Computed values

When the reaction SbH3(g) → SbH2* + H* (dissociative adsorption) at the two atoms of one dimer (bare As and bare As) on clean GaAs(001)-c(4×4)β (the dimer is the middle one of its block, 1.28 nm² cell) is calculated with HSE06-D3(BJ)//r2SCAN+rVV10 (remark: not checked against measurements; other bonds change too), the energy of the product relative to the separated reactants is 0.49 eV.
We ran RPBE//rev-vdW-DF2 on the reaction SiH3Cl* → SiH3* + Cl* on Si-terminated CoSi2(111) precovered with 3.6 CO per nm² (lateral cell area: 1.12 nm²) (remark: not checked against measurements) and found that its reaction energy with each species adsorbed separately is -0.19 eV.
We ran rev-vdW-DF2//r2SCAN+rVV10 on the reaction Ru(EtCp)2 → C14H17Ru* + H* (dissociative adsorption) on bare Ir(111) (1.02 nm² cell) (remark: not checked against measurements; the product has a lower form) and found that its energy of the product at the best site found, relative to the separated reactants is -0.83 eV.
We ran optB88-vdW//rev-vdW-DF2 on the dissociation of adsorbed CHNH2 into adsorbed NH2 and CH on the Si-terminated Mo5Si3(110) surface (remark: not checked against measurements) and found that its reaction energy with each species adsorbed separately is -1.10 eV.
When the reaction O-Sb(NMe2)2* + H → O-Sb(NMe2)* + HNMe2 (ligand's removal by a hydrogen atom; following O-H* + Sb(NMe2)3 → O-Sb(NMe2)2* + HNMe2; the grafted Sb is bonded to one O of the surface) on α-cristobalite SiO2(101) terminated by 4.9 non-geminal single silanol groups per nm² (lateral cell area of 1.63 nm²) is calculated with rev-vdW-DF2//r2SCAN+rVV10 (remark: not checked against measurements), the energy of the separated products relative to the separated reactants is -1.49 eV.
When the elementary step Si2H6* → 2 SiH3* on a tetragonal MoSi2(112) slab with Si termination and 16.9 F/nm² preadsorbed (lateral cell area: 1.24 nm²) is calculated with r2SCAN+rVV10//rev-vdW-DF2 (remark: not checked against measurements; the surface itself rearranges; the layer rearranges into a higher form than its reference, and a lower one may exist; the layer has a lower arrangement that the search missed; may include a further rebuilding of the surface), the reaction energy with each species adsorbed separately is 0.75 eV.
We ran rev-vdW-DF2 on the reaction cyclo[C(O)CCH2CH2CHCCH2CH2]* → cyclo[C(O)CCHCH2CHCCH2CH2]* + H* on Pt(111) (remark: not checked against measurements) and found that its reaction energy with each species adsorbed separately is -0.51 eV.
When the reaction HfHCpN* → HfHN* + (Cp)* on Hf/N-terminated HfN(100) is calculated with optB88-vdW//rev-vdW-DF2 (remark: this method puts whole depositions too far uphill), the reaction energy with each species adsorbed separately is 0.83 eV.
We ran optB88-vdW//rev-vdW-DF2 on the reaction Al(N(CH3)2)2I* → Al(N(CH3)2)I* + N(CH3)2* on Al/Cu-terminated θ-CuAl2(101) (remark: this method puts whole depositions too far uphill) and found that its reaction energy with each species adsorbed separately is 0.18 eV.
When SiCl2SiCl3* dissociation into SiCl3* and SiCl2* on the Si/Ti-terminated Ti5Si3(0001) surface is calculated with RPBE//rev-vdW-DF2 (remark: not checked against measurements; the program warned about an electronic state), the reaction energy with each species adsorbed separately is -1.55 eV.
We ran r2SCAN+rVV10 on the etch step *RuF4 + *F → RuF5(g) (the Ru is an adatom, and takes F from the terrace) on RuAl(110) with 4.0 F per nm² on the terrace (A = 1.00 nm² per surface cell) (remark: not checked against measurements; r2SCAN+rVV10's magnetism here may be an artefact) and found that its energy of reaction forming the adsorbed product, lowest-energy structure found is 1.64 eV.
When the NiSi(010) surface step CH2N(ad) → CH2(ad) + N(ad) (Ni/Si-terminated, cell edges b < a < c) is calculated with optB88-vdW//rev-vdW-DF2 (remark: not checked against measurements), the reaction energy with each species adsorbed separately is -0.92 eV.
When the reaction O-H* + Ta(NMe2)5 → O-Ta(NMe2)4* + HNMe2 (first ligand exchange) on hydroxylated anatase TiO2(001) with 4.7×10¹⁴ cm⁻² terminal OH groups (lateral cell area of 1.28 nm²) is calculated with RPBE//r2SCAN+rVV10 (remark: not checked against measurements), the energy of the separated products relative to the separated reactants is -0.04 eV, the reaction energy at the most stable site found, from separated reactants to separated products is -0.40 eV, the energy of the adsorbed products relative to the separated reactants, before desorption is 0.43 eV and the energy needed to release the adsorbed product into the gas phase is -0.47 eV.
We ran RPBE//r2SCAN+rVV10 on the etch step *RhF3 + *F → RhF4(g) (the Rh is an adatom, and takes F from the terrace) on Rh(111) with 1.0 F per nm² on its terrace (0.99 nm² cell) (remark: not checked against measurements; its electronic state is in doubt; r2SCAN+rVV10's magnetism here may be an artefact; the initial surface has a lower form; the open-shell product is less sure) and found that its reaction energy to the separated products is 2.25 eV.
When the reaction Sc(MeCp)* → Sc* + (MeCp)* on Sc/Si-terminated ScSi(010) (axes c < a < b) is calculated with r2SCAN+rVV10//rev-vdW-DF2 (remark: this method puts whole depositions too far uphill), the reaction energy with each species adsorbed separately is 0.85 eV.
When the dissociation of adsorbed SiH3CH3 into adsorbed SiH2CH3 and adsorbed H on the Si-terminated (011) surface of MnP-type RhSi (b < a < c setting) precovered with 20.2 Rh per nm² (lateral cell area: 1.58 nm²) is calculated with rev-vdW-DF2 (remark: not checked against measurements; it may split as it lands), the reaction energy with each species adsorbed separately is -2.09 eV.
We ran r2SCAN on r2SCAN+rVV10 geometries on the reaction Ga-O + NH3 → Ga-NH2 + H-O of one molecule with one Ga-O bond in amorphous InGaZnO4 (at one 2 Å bond picked for a low transition state, with the attacked Ga bonded to 5 O, and the leaving O to 2 Ga and 2 In at angles of 93°, 100° and 121° to the bond) (remark: the same calculation in r2SCAN+rVV10 missed its lab check on reaction energies; a learned potential made the glass; other bonds change too; the search is unsure in glasses with a metal; the attacked bond doesn't fully break) and found that its reaction energy relative to the gas-phase molecule and the pristine glass (negative = exothermic) is 0.47 eV.
We ran r2SCAN on r2SCAN+rVV10 geometries on the reaction Si-Si + HCl → Si-Cl + H-Si of one molecule with one Si-Si bond in Si52N56H16 model of Si-rich a-SiN:H with 13% hydrogen content (at one 2.43 Å bond picked for a low transition state, with the attacked Si bonded to 1 H, 2 N and 1 Si, and the leaving Si to 3 N and 1 Si at angles of 91°, 98° and 145° to the bond) (remark: the same calculation in r2SCAN+rVV10 missed its lab check on reaction energies; the glass is a bond-switching model) and found that its reaction energy relative to the gas-phase molecule and the pristine glass (negative = exothermic) is 0.01 eV.
We ran rev-vdW-DF2 on r2SCAN+rVV10 geometries on the reaction Si-N + HBr → Si-Br + H-N of one molecule with one Si-N bond in non-crystalline Hf2Si2O5N2 (minimum encountered when sampling such bonds) (remark: the same calculation in r2SCAN+rVV10 missed its lab check on reaction energies; a learned potential made the glass; the search is unsure in glasses with a metal) and found that its reaction energy relative to the gas-phase molecule and the pristine glass (negative = exothermic) is -0.31 eV.
We ran rev-vdW-DF2 on the loss of the CH3C(CH2)CH3 ligand from Ni(CH3C(CH2)CH3)* to give Ni* + CH3C(CH2)CH3* on the Al termination of NiAl(100) (remark: this method puts whole depositions too far uphill) and found that its reaction energy with each species adsorbed separately is -0.01 eV.
We ran r2SCAN+rVV10//rev-vdW-DF2 on Si2H6(ads) → SiH3SiH2(ads) + H(ads) on iPr-amd-precovered (1.3 nm⁻²) Co/Si-terminated CoSi(100) (1.56 nm² cell, iPr-amd: N,N'-diisopropylacetamidinate) (remark: not checked against measurements; it may split as it lands; the slab's lower magnetic state isn't used) and found that its reaction energy with each species adsorbed separately is -0.81 eV.
We ran HSE06-D3(BJ)//r2SCAN+rVV10 with a ωB97M-V cluster correction on the etch step (*Si)2SnF2 → the surface without it + SnF2(g) (SnF2 leaving; once the site has reacted with 1 F2; Sn in place of the reacting Si atom) on Si(100)-(2×1), with one F on each dimer atom (1.18 nm² cell) (remark: not checked against measurements; the product is barely a minimum) and found that its reaction energy to the pre-desorption adsorbed state is 1.35 eV.
We ran r2SCAN+rVV10 on the reaction O-H* + O-AlMe2* → (O)2AlMe* + CH4 (later ligand exchange; following O-H* + AlMe3 → O-AlMe2* + CH4; the grafted Al is bonded to one O and one OH of the surface) on monoclinic HfO2(-111) hydroxylated to 2.3 terminal OH/nm² and 2.3 bridging OH/nm² (lateral cell size 1.31 nm²) (remark: not checked against measurements) and found that its reaction energy to the separated products is 0.30 eV, its ΔE_rxn,sep at the best site found is 0.12 eV, its energy of reaction to the adsorbed products, without desorption is 0.12 eV and its energy change on desorption of the product molecule (adsorbed → gas) is 0.18 eV.
We ran RPBE//rev-vdW-DF2 on the reaction TiO(CH3CH(CH3)O)* → TiO* + CH3CH(CH3)O* on N/Ti-terminated TiN(100) (remark: this method puts whole depositions too far uphill) and found that its reaction energy with each species adsorbed separately is 1.29 eV.